At the r2SCAN level, HfTa5 in Cmmm shows a plasma frequency of 6.33 eV, a root-mean-square Fermi velocity of 4.40 ×10⁵ m/s, a ρ0λ product of 5.83 ×10⁻¹⁶ Ω m², a minimum plasma energy ħω_p of 5.19 eV, a maximum plasma energy ħω_p of 6.90 eV and a ρ × λ (best axis) of 5.06 ×10⁻¹⁶ Ω m². According to r²SCAN+U, MnAlO(PO4) in No. 14 has a number of 2p electrons per oxygen atom in filled states of 5.2 and an occupied O 2p band centre relative to the VBM of -4.20 eV. According to r2SCAN, PrNiC2 in No. 38 has an elastic modulus c11 of 206 GPa, an elastic modulus c12 of 77.2 GPa, an elastic modulus c13 of 83.9 GPa, an elastic modulus c22 of 330 GPa, an elastic modulus c23 of 124 GPa and an elastic modulus c33 of 280 GPa. According to r²SCAN+rVV10, C7HClKNO4 in P21/c has an electric field gradient Vzz at Cl of 36.0 ×10²¹ V/m², a chlorine electric field gradient (EFG) asymmetry parameter of 0.12, a modulus of the chlorine nuclear quadrupole coupling e²Qq/h of 71.1 MHz and a position of the highest-frequency peak in the chlorine NQR spectrum of 35.6 MHz. At the r2SCAN level, Mn8Ge2B3 in No. 59 shows a relative change in magnetic moment per unit volumetric strain, (dM/M)/(dV/V) of 0.97 and a bulk modulus of elasticity of 124 GPa. At the r2SCAN level, Ca2La3N4 in C2/m shows a relative change in magnetic moment per unit volumetric strain, (dM/M)/(dV/V) of -0.15 and a bulk modulus of elasticity of 81.2 GPa. At the r2SCAN level, La2Rh4Sb3 in Cmce shows an electric field gradient Vzz at La of 6.80 ×10²¹ V/m², a lanthanum electric field gradient (EFG) asymmetry parameter of 0.90, a modulus of the lanthanum nuclear quadrupole coupling e²Qq/h of 33.9 MHz and a position of the highest-frequency peak in the lanthanum NQR spectrum of 6.64 MHz. According to r²SCAN+rVV10, RbEuPS4 in P21/m has a b-axis hole effective mass of 21 m0. At the HSE06 level, Sr(SH)I in No. 186 shows a computed energy band gap of 4.9 eV. At the r2SCAN level, La2Rh5Zn2Sn in No. 127 shows a DOS(EF) (with SOC) of 0.44 per eV per atom. According to r2SCAN, RhBO3 in No. 167 has an elastic modulus c11 of 467 GPa, an elastic modulus c12 of 171 GPa, an elastic modulus c13 of 163 GPa, an elastic modulus c33 of 252 GPa, an elastic modulus c44 of 133 GPa and an elastic modulus c14 of 50.4 GPa. According to r2SCAN, ScNi6Si6 in P6/mmm has a number of 3d electrons per scandium atom in filled states of 2.2, an occupied Sc 3d band center relative to the Fermi level of -2.90 eV, a number of 3d electrons per nickel atom in filled states of 8.9, an occupied Ni 3d band center relative to the Fermi level of -2.73 eV, a number of 3p electrons per silicon atom in filled states of 3.0 and an occupied Si 3p band center relative to the Fermi level of -4.70 eV. According to r2SCAN, HfZr9Sn2 in P4/mmm has a g(EF) of 1.10 per eV per atom. At the r²SCAN+rVV10 level, Ag2Te in No. 90 shows a mass density of 7.51 g cm⁻³. When Ag2Te (hessite, P21/c) is measured, the density is 8.4 g/cm³ (calculated from X-ray cell). At the r2SCAN level, Pd5AgP in No. 123 shows a mean Pd Bader volume of 15.9 Å3, a mean Ag Bader volume of 15.4 Å3 and a mean P Bader volume of 12.0 Å3. At the r2SCAN level, Ti20Si12C in No. 10 shows a g(EF) of 0.54 per eV per atom. According to r2SCAN, ordered Ta3W1.5Mo0.5 in No. 11 has a volume of 17 Å3/atom. According to r2SCAN, Cu3SbS4 in No. 215 has a g(EF) of 0.21 per eV per atom. At the r2SCAN level, SrPtAg in No. 14 shows a partial DOS of Sr 4d states at EF per eV and Sr atom of 0.24, a partial DOS of Pt 5d states at EF per eV and Pt atom of 0.19 and a partial DOS of Ag 4d states at EF per eV and Ag atom of 0.029. According to r²SCAN+rVV10, FrCuCl4 in C2/c has a conduction-band density-of-states effective mass of 6.9 m0, a Nc at 300 K of 4.5e+20 cm⁻³, an energy of the next conduction band above the lowest one of 0.30 eV, a hole effective mass of 12 m0, a m*_DOS,h of 12 m0 and an effective DOS Nv (T = 300 K) of 1.1e+21 cm⁻³. According to r2SCAN, Na2BaNb2O7 in No. 44 has a mean Na Bader volume of 8.3 Å3, a mean Ba Bader volume of 21.0 Å3, a mean Nb Bader volume of 9.4 Å3 and a mean O Bader volume of 15.3 Å3. According to r²SCAN+rVV10, Sr4BiI5 in No. 12 has a volume of 44 Å3/atom. According to r2SCAN, ErNi2Ge2 in No. 139 has an electric field gradient Vzz at Ni of 0.68 ×10²¹ V/m², a nickel electric field gradient (EFG) asymmetry parameter of 0.00, a modulus of the nickel nuclear quadrupole coupling e²Qq/h of 2.66 MHz, a position of the highest-frequency peak in the nickel NQR spectrum of 1.33 MHz, an electric field gradient Vzz at Ge of 7.15 ×10²¹ V/m² and a germanium electric field gradient (EFG) asymmetry parameter of 0.00. At the r2SCAN level, Hf2FeCu in No. 225 shows a ratio of absorption cross-section to particle volume for a small sphere suspended in water at wavelengths of 400 to 700 nm of 17 μm²/μm³ and a ratio of absorption cross-section to particle volume for a small sphere suspended in water at wavelengths of 700 to 1350 nm of 6.6 μm²/μm³.